Q: What does r2SCAN+rVV10 give for a surface Al atom (bonded to 4 O, and to N of the adsorbate; 1.8 Å below the adsorbate-free surface's top heavy atom) beside intact adsorbed Hf(NEtMe)4 on a-Al₂O₃ (7.2 OH/nm²) (coverage = 0.45/nm2) (remark: one small patch, and a learned potential made the glass; the surface is metastable, as it has a lower form; at best metastable, as a reacted form is lower)?
A: The minimum bond distance r_min(Al–O) is 1.82 Å, the maximum bond distance r_max(Al–O) is 1.97 Å and the Al–N bond length to the adsorbate is 1.97 Å.

Task: estimate the r2SCAN ΔSCF on r2SCAN+rVV10 geometries result for a Ru atom (bonded to 4 C, and to 2 Ru and 2 Al of the surface) of intact adsorbed (benzene)(1,3-cyclohexadiene)ruthenium on clean RuAl(110) (coverage = 1.00/nm2) (remark: not checked against measurements; partly dissociated, with a bond stretched by over 18%; at best metastable, as a reacted form is lower; less sure for a transition metal in a compound).
Answer: core-level Ru 3d5/2 binding-energy shift (relative to Ru bonded to 10 C in gaseous Ru(C6H6)(chd), after adding the adsorbate-free surface's work function) -1.15 eV, initial-state part of the Ru 3d5/2 shift (relative to Ru bonded to 10 C in gaseous Ru(C6H6)(chd), after adding the adsorbate-free surface's work function) 1.50 eV and final-state (screening) part of the Ru 3d5/2 shift (relative to Ru bonded to 10 C in gaseous Ru(C6H6)(chd), after adding the adsorbate-free surface's work function) -2.65 eV

Task: estimate the r²SCAN result for Brᵢ diffusion in titanium monosilicide (space group #62) (in its equilibrium configuration Br kicks out a host Si atom and occupies its site) (remark: not checked against measurements; the lowest interstitial has a host atom off its site, which may take a high barrier to reach; in the undisturbed crystal it would dissolve less, bind to vacancies more strongly and perhaps move faster; the small cell strains the interstitial, raising its energy; the small cell strains the saddle, raising its energy; reaching this path from the most stable site may cost more).
Answer: activation barrier for 3D migration neglecting zero-point vibrational energy 1.78 eV and ZPE-corrected migration barrier for 3D diffusion 1.77 eV

Task: estimate the r²SCAN result for a boron–boron defect pair (BSi–BC) in zinc-blende silicon carbide (3C polytype, charge -1, C3v symmetry, local vibrational mode: the highest of 2, mostly of atoms other than the defect's B and B, in a phonon gap).
Answer: kinetic energy fraction of the mode localised on the largest contributor of the 3 C neighbours at 1.70 Å from the defect B 0.21, kinetic energy fraction of the mode localized on the 2nd largest contributor of the 3 C neighbors at 1.70 Å from the defect B 0.19, squared amplitude of the normalised mass-weighted eigenvector on a C atom 1.70 Å from the defect B, 3rd largest of 3 such values 0.19 and fractional contribution to the mode kinetic energy from the defect's boron closest to carbon 0.03

Task: estimate the HSE result for the selenium self-interstitial (Seᵢ) in zinc selenide (spin state with total moment 1 μB for defect charge +1 and 0 μB for defect charge 0) (remark: such values missed their lab check).
Answer: emission bandwidth at 0 K for electron capture by a center of charge +1 0.19 eV

Q: What does harmonic transition-state theory on rev-vdW-DF2 give for Mo(PF₃)₆* dissociating to Mo(PF₃)₅* + PF₃* on Mo/Si-terminated tetragonal MoSi₂ (110) (remark: this method missed its lab check on barriers; only an estimate, as no saddle converged)?
A: The log10(k_f/s⁻¹) at 200 °C is 0.4, the log10(k_f/s⁻¹) at 300 °C is 2.6, the log10(k_f/s⁻¹) at 400 °C is 4.2, the log10 of the reverse rate coefficient in s⁻¹ per surface site at 300 °C, for unit coverages of the reacting species is -9.8 and the log10 of the reactive sticking coefficient at 300 °C is -10.5.

Task: estimate the HSE result for a tungsten substitutional on hafnium (WHf) in ferroelectric orthorhombic hafnia (spin state with total moment 2 μB for defect charge -2 and 1 μB for defect charge -3) (remark: one charge is never the lowest (negative U); such barriers missed their lab check, and real ones can be far lower).
Answer: electron capture barrier E_b (classical, CCD, initial charge state q = -2) 0.02 eV and electron capture barrier from Marcus theory (initial charge state -2) 0.01 eV

Task: estimate the r²SCAN result for the Al_Ru + O_i defect complex in ruthenium (space group #194) (96-site supercell, pair separation 2.90 Å, 3 common host neighbors, O coordinated by 4 Ru) (remark: not checked against measurements).
Answer: binding energy E_b (positive values indicate an attractive interaction) -0.123 eV

Task: estimate the optB88-vdW//rev-vdW-DF2 result for the elementary step *CH₃CHCHC → *CH₂CHCHC + *H on the Si/Ti-terminated (131) facet of TiSi₂ (C54 structure, a < b < c) (remark: the same calculation in rev-vdW-DF2 missed its lab check).
Answer: forward barrier E_a,fwd, referenced to the adsorbed reactant 0.62 eV

Q: What does r2SCAN+rVV10 give for a single TaOBr₂ sheet adopting the NbOI₂ crystal structure (paraelectric reference structure, lattice constants of the ferroelectric phase) (remark: not checked against measurements; it has no polar well)?
A: The energy change on going from the polar form to this one is 0.0 meV per 8-atom cell.

Task: estimate the TASK on r2SCAN geometries result for F-43m GaP containing 3.9×10²⁰ cm⁻³ of S_P defects (1.56% of P sites) (periodically repeated neutral dopants, lattice constants fixed at the undoped r2SCAN values, no SOC) (remark: not checked against measurements).
Answer: Fermi level position above the conduction band edge of the undoped host in the rigid-band approximation (RBA) at the same electron count 0.146 eV and electronic density of states at E_F from the undoped band structure, rigidly filled with the same number of conduction electrons 4.2e+21 per eV per cm³

Q: What does RPBE on rescaled r2SCAN geometries give for a self-supporting film (orientation (0001), thickness 0.72 nm) of tantalum nitride (space group #187) (5-atomic-layer slab, Ta termination on both surfaces, ordered H overlayer adsorbed on the upper one at a coverage of 6.7 atoms/nm²) (remark: not checked against measurements)?
A: The [E(slab + n H) − E(slab) − (n/2) E(H₂)]/n without ZPE is -1.19 eV.

Task: estimate the optB86b-vdW result for monolayer boron phosphide on a polar monolayer of α-In2Se3-type Ga2Se3 (2×2 on √3×√3 cells, rotated by 30°, the polar layer strained to fit, the polar layer's dipole towards boron phosphide, which lies on its fourfold side) (remark: not checked against measurements).
Answer: valence band offset (boron phosphide's edge minus the polar layer's) -0.617 eV, valence band edge of boron phosphide relative to the vacuum below the polar layer -6.546 eV, conduction band offset (boron phosphide's edge minus the polar layer's) -0.694 eV and conduction band edge of boron phosphide relative to the vacuum below the polar layer -5.636 eV

Task: estimate the LC-ωPBE-D3(BJ)/SMD//B3LYP-D4 result for the cleavage of the Si-N bond of Si(OH)₃-N(SiH₃)₂, a silicon nitride model cluster, by H₂O with acetic acid assistance in water (explicit solvation by 3 further H2O, 1 mol dm⁻³ etchant, by an associative mechanism) (remark: this method missed its lab check; the change with temperature is unreliable; ωB97M-V's Si-N barriers are far below those from measured etch rates).
Answer: log10 of the Eyring rate constant per bond (s⁻¹) at 80 °C and 1 M etchant -0.5

Task: estimate the ωB97X-D3(BJ) result for the metathesis reaction SiH₂(CH₃)₂ + BH₃ → SiH₃CH₃ + BH₂CH₃ in the gas phase.
Answer: activation entropy ΔS‡ at 298 K and 1 bar for the singlet pathway from isolated reactants -147.5 J/(mol K) and ΔZPVE from the separated reactants to the singlet TS 17.0 kJ mol⁻¹

Task: estimate the r2SCAN+rVV10 result for the reaction (O)2Si(SiCl3)Cl* + H2O → (O)2Si(SiCl3)(OH)* + HCl (co-reactant's ligand exchange; following O-H* + Si2Cl6 → O-Si(SiCl3)Cl2* + HCl and then O-H* + O-Si(SiCl3)Cl2* → (O)2Si(SiCl3)Cl* + HCl; the grafted Si is bonded to two O of the surface; SiCl3 = trichlorosilyl) on a-SiO₂ (4.1 OH/nm²) (cell area 1.45 nm²) (remark: one patch of a glass that a learned potential made).
Answer: top of the slab's occupied states referenced to vacuum before the step -7.72 eV, position of the initial slab's lowest empty electronic state relative to E_vac -2.05 eV, change in the slab's outward dipole per supercell on going from the initial surface to the saddle point -0.30 e Å and Hirshfeld charge on the reacting Si atom in the transition state 0.43 e

Task: estimate the transition-state theory with Eckart tunneling on PW6B95-D3(BJ)//ωB97X-D3(BJ) result for the gas-phase oxidative addition PtCl2(CO)2 + HBr → PtHBrCl2(CO)2 (remark: the same calculation in ωB97M-V missed its lab check on rates; may be far slower at low pressure).
Answer: log₁₀ of the rate coefficient in cm³ molecule⁻¹ s⁻¹ at 100 °C in the high-pressure limit -36.7, log₁₀ of the rate coefficient in cm³ molecule⁻¹ s⁻¹ at 200 °C in the high-pressure limit -31.8, log₁₀ of the rate coefficient in cm³ molecule⁻¹ s⁻¹ at 300 °C in the high-pressure limit -28.6 and log₁₀ of the rate coefficient in cm³ molecule⁻¹ s⁻¹ at 400 °C in the high-pressure limit -26.3

Q: What does r2SCAN ΔSCF on HSE06 geometries give for an added F atom (bonded to 1 Si at 1.58 Å; 3.0 Å into the amorphous SiO2 from the interface) at a regular Si-Si bond with added 2 F (charge 0; 1.1 Å into the amorphous SiO2 from the interface) in a stack of SiO2 on Si(001) (remark: atoms' shifts narrowly missed their lab check; one small model of the interface; atoms move off their sites)?
A: The Si-VBM-referenced F 1s binding energy E_b with single-line calibration to experiment is 686.23 eV.

Q: What does HSE give for a platinum substitutional on indium (PtIn) in indium phosphide (charge +1, spin 1, about Cs symmetry, nucleus: P with 1 Pt at 2.36 Å and 3 In at 2.60 to 2.61 Å, 2.36 Å from the atom with the most spin) (remark: the ground state is unsure; the isotropic part lacks core polarization)?
A: The ³¹P Fermi contact hyperfine constant is 144 MHz and the dipolar ³¹P hyperfine coupling T (A∥ = A_iso + 2T) is 34.2 MHz.

Q: What does LAK on r2SCAN geometries give for S-doped 4H-SiC (P6₃mc, 1.3×10²¹ cm⁻³, 2.78% of Si sites substituted) (ordered neutral dopant array, h-type site with 4 carbon neighbours, undoped r2SCAN cell, mirror (m) site symmetry, no spin-orbit coupling) (remark: not checked against measurements; another form is close in energy, and other methods may prefer it)?
A: The scattering potential of the dopant for conduction electrons (product of cell volume and r.m.s. matrix element, wave vector change 0.79 Å⁻¹, 0.40 eV from the band edge) is 43 eV Å³.

Q: What does r2SCAN+rVV10 give for a short-circuited metal-ferroelectric-metal capacitor with (001)-oriented Pca21 Hf₀.₅Zr₀.₅O₂ and TiC(110) electrodes (8 cation planes thick, ordered alloy, rock-salt TiC strained to fit the film, single domain, polarization counted from cubic fluorite, planes counted from the interface that the polarization points away from) (remark: not checked against measurements; an electrode reconstructed; an interface reacted)?
A: The mean net Bader charge on the cations of cation layer 1 is 2.54 e, the mean net Bader charge on the cations of cation layer 2 is 2.66 e, the mean net Bader charge on the cations of cation layer 3 is 2.67 e, the mean net Bader charge on the cations of cation layer 4 is 2.67 e, the mean net Bader charge on the cations of cation layer 5 is 2.67 e and the mean net Bader charge on the cations of cation layer 6 is 2.66 e.

Q: What does GGA-PBEsol give for the band of the antisymmetric N-H stretch of NH2 bonded to Si (2 modes per cell) at the reacting site after the step N-H* + HfCl4 → N-HfCl3* + HCl on β-Si₃N₄(101̄0) with surface densities of 4.5 nm⁻² for NH₂ and 4.5 nm⁻² for NH (1.3 nm² surface cell) (remark: such values missed their lab check in r2SCAN+rVV10; the product may have lower forms)?
A: The intensity-weighted harmonic frequency ΣI_iω_i/ΣI_i is 3529 cm-1.

Task: estimate the RPBE ΔSCF on r2SCAN+rVV10 geometries result for a surface Mo atom (bonded to 10 Mo, and to N and C of the adsorbate; 0.1 Å above the adsorbate-free surface's top heavy atom) beside reacted SiH2(NEt2)2 (split into C8H21N2Si (on Mo) and H (on Mo)) on bare Mo(110) (coverage 0.65 per nm²) (remark: its lab check passed, but had no case like this; other products may be lower).
Answer: Mo 3d5/2 core-level binding energy (CLBE, Fermi-level reference, aligned to one measured peak) 227.88 eV and E_B(Mo 3d5/2) − E_B(substrate Mo 3d5/2) -0.01 eV

Task: estimate the r2SCAN molecular dynamics result for one impact of a neutral 50 eV Kr atom on adsorbate-free buckled-dimer Si(100)-p(2×2) surface (0 K slab, normal-incidence trajectory whose line lies 1.79 Å from one Si at the top and 0.84 Å from another Si 1.4 Å under the top) (remark: not checked against measurements; one trajectory, not a mean).
Answer: kinetic energy E_k of Kr after scattering from the surface 1.39 eV, E_f/E_i of the scattered Kr 2.8 %, final polar angle of the scattered Kr atom relative to the surface normal 29 deg and scattering angle θ of reflected krypton (from the direction of incidence) 151 deg